Simulation summary

Calculations on the BAs(110)/PtP₂(110) interface with r2SCAN+rVV10 with HSE06 band edges yield a valence band offset ΔEv (positive if lower in the substrate) of 0.63 eV and a conduction band offset ΔEc (positive if lower in the substrate) of 0.63 eV.

With r2SCAN, we obtain for CuTi on amorphous HfO2 (remark: a learned potential made the glass; this method failed a lab check: effective work function on HfO₂) an effective work function of the metal on the dielectric of 3.696 eV.

With r2SCAN with HSE06 band edges, we obtain for RuAl/3C-SiC(110) (remark: this method failed its lab check) an electron barrier height of 0.37 eV and a hole barrier height of 1.86 eV.

With r2SCAN, we obtain for an a-SiO₂/largely crystalline HfO₂ stack with a dipole layer of 75% Gd/25% Ca oxide (remark: a learned potential made the glass) a shift in threshold voltage of -0.670 V, a thickness increment Δt of 2.467 Å and an E_form per cation w.r.t. crystalline oxide of -0.268 eV.

With r2SCAN+rVV10, we obtain for CaO₂(001) with a Zr(101̄0) overlayer (remark: this method failed a lab check: work of separation) an ideal work of separation of 11.78 J/m².

With r2SCAN, we obtain for Ru/Ga₂AsSb(001) an interface energy of 0.90 J/m².

Calculations on CrP2 on AlAs(110) with r2SCAN yield an interface energy of 1.22 J/m².

With r2SCAN+rVV10, we obtain for CaCl₂(010) with a ScAl₃(100) overlayer a shortest nearest-neighbour distance across the interface of 2.55 Å and a dipole-induced potential shift at the interface of 0.45 eV.